First-principles data

Within PBE, hcp terbium metal (P6_3/mmc, no. 194) (remark: 4f moments left out) is found to have a spin moment of Tb of 0.00 μB. Experiment gives it an ordered moment of 9.5 μB (hcp, for Tb, neutron diffraction).

Within r2SCAN, fluorite TbO2 (Fm-3m) (4f electrons in the valence) is found to have a spin moment of Tb of 6.40 μB. Experiment gives it an ordered moment of 6.25 μB (for Tb).